alpha-lithium metaaluminate (space group R$\bar{3}$m, no. 166), under uniaxial strain of +0.8% in the [1$\bar{1}$00] direction; CHGNet 0.3.0+D3(BJ) (machine-learned potential); elastic strain energy 0.506 meV atom⁻¹; uniaxial stress (tension positive) 2.475 GPa
strontium gallium tantalate (Sr$_2$GaTaO$_6$) (space group I4/m, no. 87), -1% equibiaxial strain in (001); DFT-PBE; elastic strain energy 2.094 meV atom⁻¹; average in-plane stress (tensile positive) -2.497 GPa
ordered Sn$_{0.5}$Si$_{0.5}$O$_2$ (space group P2$_1$, no. 4), -0.5% equibiaxial strain in (010); rigid-ion Morse (force field) (remark: doubtful: it relaxed to a cell whose proportions differ from the given one's by over 8%); elastic strain energy 0.108 meV atom⁻¹; average in-plane stress (tensile positive) -0.254 GPa
ordered Ga$_{0.5}$Al$_{0.5}$Se$_{0.5}$S$_{0.5}$ (space group P3m1, no. 156), +2.4% equibiaxial strain in (0001); r2SCAN+D3(BJ); elastic strain energy 10.61 meV atom⁻¹; average in-plane stress (tensile positive) 2.989 GPa
ordered W$_{0.5}$Mo$_{0.5}$S$_{1.75}$Se$_{0.25}$ (space group Pm, no. 6), -2.4% equibiaxial strain in (001); PET-OMAD-S+D3(BJ) (machine-learned potential); elastic strain energy 19.07 meV atom⁻¹; average in-plane stress (tensile positive) -7.927 GPa
Ag$_2$NiGeO$_4$ (space group Pmm2, no. 25), +2% biaxial (001) strain at constant perpendicular cell length; PET-OMat-S (machine-learned potential) (remark: doubtful: it relaxed to a cell whose proportions differ from the given one's by over 8%); elastic strain energy 9.137 meV atom⁻¹; average in-plane stress (tensile positive) 5.831 GPa
Fe$_3$Pt$_2$Ni$_5$ (space group C2/m, no. 12), +1.5% equibiaxial strain in (001); PET-OMat-S (machine-learned potential); elastic strain energy 4.310 meV atom⁻¹; average in-plane stress (tensile positive) 2.411 GPa
Al$_6$Ga$_2$P$_7$N (space group Cm, no. 8), under +4.5% shear between [001] and [010]; PET-OMat-S+D3(BJ) (machine-learned potential); elastic strain energy 4.854 meV atom⁻¹; τ 1.852 GPa
corundum-type titanium sesquioxide (space group R$\bar{3}$c, no. 167), +3% biaxial (0001) strain at constant perpendicular cell length; DFT-PBEsol; elastic strain energy 27.11 meV atom⁻¹; average in-plane stress (tensile positive) 13.81 GPa
hexagonal zinc(II) sulfide, +2% biaxial (10$\bar{1}$0) strain at constant perpendicular cell length; Stillinger-Weber (force field); elastic strain energy 7.586 meV atom⁻¹; average in-plane stress (tensile positive) 2.950 GPa
silicon dioxide (SiO$_2$) (space group Pna2$_1$, no. 33), under uniaxial strain of +3.6% in the [001] direction; non-SCC DFTB (tight binding); elastic strain energy 4.142 meV atom⁻¹; uniaxial stress (tension positive) 2.656 GPa
ordered Sb$_2$Se$_{0.5}$Te$_{2.5}$ (space group P1, no. 1), +2% equibiaxial strain in (100); PET-OMat-S+D3(BJ) (machine-learned potential); elastic strain energy 4.006 meV atom⁻¹; average in-plane stress (tensile positive) 0.968 GPa
Ba$_2$TiSnO$_6$ (space group Fm$\bar{3}$m, no. 225), +1.6% equibiaxial strain in (001); PET-OMat-S (machine-learned potential); elastic strain energy 5.756 meV atom⁻¹; average in-plane stress (tensile positive) 4.061 GPa
ordered ZnS$_{0.75}$Te$_{0.25}$ (space group Cm, no. 8), -3% equibiaxial strain in (001); SevenNet-0 (machine-learned potential); elastic strain energy 10.88 meV atom⁻¹; average in-plane stress (tensile positive) -2.629 GPa
ordered Hf$_{0.5}$Zr$_{0.5}$O$_2$ (space group P$\bar{4}$m2, no. 115), under +3.6% shear between [001] and [110]; AM05; elastic strain energy 1.075 meV atom⁻¹; τ 0.919 GPa
BiSb$_3$S$_3$Te$_3$, free-standing 2D crystal, biaxially strained in plane by +6%; PET-OMat-S+D3(BJ) (machine-learned potential); elastic strain energy 41.51 meV atom⁻¹; avg. in-plane σ$_{2D}$ (tension > 0) 3.256 N/m